Task: estimate the r2SCAN+rVV10 result for anatase-type TiO2 with Ti-site co-doping by 2 Ga and 2 Sb per 8 formula units (most stable configuration found, fully relaxed cell, P2 symmetry) (remark: not checked against measurements).
Answer: ECN of Ti 5.9, maximum displacement d_max of Ti from its ideal site 0.10 Å, mean Ga–X distance (X = bonded atom) 1.986 Å, minimum bond length around Ga 1.979 Å, ECN of Ga 6 and maximum displacement d_max of Ga from its ideal site 0.01 Å